the gas-phase ion-pair formation e⁻ + HfCl3(OiPr) → HfCl2(OiPr)⁺ + Cl⁻ + e⁻ / r²SCAN-D4//ωB97X-D3(BJ) (remark: not checked against measurements) / thermochemical threshold Eth(0 K) 8.69 eV
the gas-phase dissociative electron attachment e⁻ + AlI2 → AlI + I⁻ / CCSD(T)//ωB97X-D3(BJ) (remark: not checked against measurements) / thermochemical threshold Eth(0 K) -1.36 eV
gas-phase dipolar dissociation e⁻ + IF → I⁺ + F⁻ + e⁻ / CCSD(T)//ωB97X-D3(BJ) (remark: not checked against measurements) / thermochemical threshold Eth(0 K) 9.62 eV
gas-phase EI fragmentation pathway AlH(NH2)2 + e⁻ → [AlH(NH2)]⁺ + NH2 + 2e⁻ / r²SCAN-D4//ωB97X-D3(BJ) (remark: not checked against measurements) / thermochemical threshold Eth(0 K) 11.35 eV